DFT results

Compound & Symmetry & Theory & Weak magnetisation μ0M [mT] \\
\hline
CuF$_4$Mo & I4$_1$md, #109 & r²SCAN+U & 1.9 \\